First-principles data

RuAl (ruthenium monoaluminide) (Pm-3m), Zr diffusion via vacancies, starting pair Zr_Ru–V_Ru, lowest pair with Zr at Al's site, elemental or spontaneous-vacancy rich limits, no competing compounds | r2SCAN (remark: this method missed its lab check; an upper bound; diffusion in real samples may be far faster) | activation energy of diffusion with equilibrium vacancies (Ru-rich): 3.88 eV | activation energy of diffusion with equilibrium vacancies (Al-rich): 2.46 eV
a-InGaZnO (In:Ga:Zn = 2:1:2), Zn atom (bonded to 3 O; to 4 O without the defect; 1.54 Å from the defect) at an O vacancy with one H 2.2 Å away (charge -1; as H on metal; the missing O was bonded to 1 In and 3 Zn; the metals nearest to the vacant site are Zn at 1.5 Å, In at 1.9 Å, Zn at 2.4 Å, Zn at 2.5 Å and Zn at 3.7 Å) | r2SCAN (remark: such values missed their lab check; a learned potential made the glass; metals trap two of the electrons, and in HSE06 such forms are almost never as stable as charge +1) | quadrupole coupling C_Q of ⁶⁷Zn: 12.2 MHz | field-gradient asymmetry η: 0.57
a-InGaZnO (In:Ga:Zn = 2:1:3), O atom (bonded to 1 In and 3 Zn; 3.68 Å from the defect) at interstitial H (charge -1; as H on metal; nearest metals Zn at 1.6 Å, Zn at 1.7 Å, Ga at 2.5 Å, Zn at 2.5 Å and Ga at 3.0 Å) | r2SCAN (remark: such values missed their lab check; a learned potential made the glass; usually not the lowest form at this charge) | quadrupole coupling C_Q of ¹⁷O: 1.87 MHz | field-gradient asymmetry η: 0.53
gas-phase dissociative electron attachment e⁻ + Si(CH2tBu)F3 → Si(CH2tBu)F2 + F⁻ | CCSD(T)//ωB97X-D3(BJ) (remark: not checked against measurements) | thermochemical threshold energy at 0 K: 3.74 eV
carbon substituting for oxygen together with added hydrogen near the amorphous Al<sub>2</sub>O<sub>3</sub>/amorphous InGaZnO<sub>4</sub> interface, depth in a-InGaZnO<sub>4</sub> = 1.2 Å, relative to interface 1 | HSE06 (remark: one site in one model; includes a wider rearrangement of the stack; not checked against measurements) | binding energy (positive if bound) relative to a free H atom (charge +4 before and after): 1.19 eV | binding energy (positive if bound) relative to a free H atom (charge +3 before and after): 3.44 eV
clean Ge(001)-2x1, reaction SbH3(g) → SbH2* + H* (dissociative adsorption) at the two atoms of one dimer (bare Ge and bare Ge), surface cell area 2.56 nm² | transition-state theory on rev-vdW-DF2//r2SCAN+rVV10 (remark: r2SCAN+rVV10 missed its lab check on barriers; a barrierless path may exist) | log10 of the rate of crossing the barrier in s⁻¹ (from the gas at 1 Torr, per free site, 300 °C): 2.0 | log10 of the rate of crossing the barrier in s⁻¹ (from the gas at 1 Torr, per free site, 400 °C): 2.1 | log10 of the rate of crossing the barrier in s⁻¹ (from the gas at 1 Torr, per free site, 500 °C): 2.1 | log10 of the rate constant of crossing the barrier in s⁻¹ (from the adsorbed state, 300 °C): 7.2 | log10 of the rate constant of crossing the barrier in s⁻¹ (from the adsorbed state, 400 °C): 8.0 | log10 of the rate constant of crossing the barrier in s⁻¹ (from the adsorbed state, 500 °C): 8.5
bare SnO<sub>2</sub>(110) in the rutile structure, ordered monolayer of the phosphonic acid C2H7O3P (R-PO(OH)2 → RPO3H* + H*, R = ethyl, H* on a surface anion) | rev-vdW-DF2 (remark: not checked against measurements; sensitive to the slab's thickness; a small difference, which magnifies errors; at one density or more, not every molecule is bonded to the surface; at one density or more, a proton has passed between the heads, so the equation gives their average form) | reaction energy per added molecule (on going from 3.11 to 4.66 per nm², negative if favourable): -1.3 eV
Sb(OH)<sub>2</sub>-OSb(OH)<sub>2</sub> + H<sub>3</sub>PO<sub>4</sub> in water, Sb-O bond cleavage (cluster model of the native oxide of an III-V compound of Sb), microsolvated by 3 extra waters, 1 mol/L etchant, associative route | ωB97M-V/SMD//B3LYP-D4 (remark: this method missed its lab check) | Gibbs energy of the reactant complex relative to the separated reactants (25 °C): 5.4 kJ/mol
Nb (columbium) (Im-3m), C atoms randomly occupying interstitial sites, 6.0 defects per 100 lattice sites | r2SCAN on PBEsol geometries | rough share of the projected density of states at the Fermi level (on Nb): 100 % | rough share of the projected density of states at the Fermi level (on C): 0.0 %
(101) surface of α-cristobalite SiO<sub>2</sub> with 4.9 Q³ silanols/nm², band of the bend of OH bonded to Si (the 3rd highest in wavenumber of 6 such; one mode per cell) at the reacting site before the step Si-O-H* + HfCl4 → Si-O-HfCl3* + HCl (earlier: SiCl4 binds at O-H and loses Cl as HCl, then H2O replaces the grafted group's Cl with OH, releasing HCl (three times)), 1.6 nm² supercell | r2SCAN+rVV10 (remark: not checked against measurements) | infrared intensity (per cell, field normal to the surface): 17 km/mol
o-hafnium(IV) oxide (Pca2<sub>1</sub>), Ti dopant on a Hf site adjacent to a Sr dopant on a Hf site, lowest-energy configuration for each charge state | r2SCAN (remark: the pair may not be bound; not checked against measurements) | transition level above valence band (-3/-4): 4.83 eV | pressure coefficient of the transition level's height above the valence band (-3/-4): 27 meV/GPa | pressure coefficient of the transition level's depth below the conduction band (-3/-4): -16 meV/GPa
ScF3(100) at its fivefold site, reaction Sc* + 3 F* + CH3COOH(g) → Sc vacancy + ScF2(CH3COO)(g) + HF(g) at a top Sc atom (originally bonded to 5 F), 1.62 nm² cell | r2SCAN+rVV10 (remark: this method missed its lab check on which materials etch; includes a rearrangement of the surface; the vacancy's form may be peculiar to r2SCAN+rVV10) | overall reaction energy per atom removed: 4.94 eV
(111) face of bare iridium, ordered monolayer of the carboxylic acid C12H24O3 (R-COOH → RCOO* + ½ H2, R = 11-hydroxyundecyl), molecules packed at 4.49 per nm², 2 to a cell | rev-vdW-DF2 (remark: not checked against measurements; a thicker slab probably binds a little more strongly) | reaction energy per molecule (from the uncoated surface and the gas, negative if favourable): -1.69 eV | reaction energy per area (from the uncoated surface and the gas, negative if favourable): -7.6 eV/nm²
amorphous In-Ga-Zn oxide (In:Ga:Zn = 1:1:4), In atom (bonded to 4 O; 3.53 Å from the defect) at an O vacancy holding two H (charge +2; as one H on metal and a hydroxyl; the missing O was bonded to 1 In, 1 Ga and 2 Zn; nearest metals Ga at 1.9 Å, Zn at 2.0 Å, In at 2.6 Å, Ga at 3.3 Å and Zn at 3.5 Å) | r2SCAN (remark: not checked against measurements; a learned potential made the glass; the structure isn't a minimum in HSE06; without the cell's charged background, about 0.2 eV higher per unit of positive charge; with the core hole its sign may differ) | initial-state In 1s binding-energy shift (relative to its element's mean in the defect-free film): 0.42 eV | initial-state In 1s binding-energy shift (relative to the same atom without the defect): -0.11 eV
θ-phase TaN(0001) with one monolayer of NH occupying the lattice sites of the next N layer, reaction N-H* + Ta(NtBu)(NEtMe)3 → N-Ta(NtBu)(NEtMe)2* + HNEtMe (first ligand exchange), surface cell area 0.89 nm² | r2SCAN+rVV10 (remark: its electronic state is in doubt) | zero-point correction to the adsorption energy before reaction: 0.01 eV | zero-point correction to the reaction energy (from the separated reactants to the separated products): 0.03 eV
interstitial H near the interface of SiO2 on relaxed Si0.75Ge0.25(001), 0.2 Å into the Si<sub>0.75</sub>Ge<sub>0.25</sub> from interface 1, 2 Si neighbours at charge +1, 1 Si at charge -1 | HSE06 (remark: one site in one model; its depth differs with its charge; this method missed its lab check; includes rebonding) | mass-weighted displacement ΔQ between the charge states (+1/-1): 8.0 amu^½ Å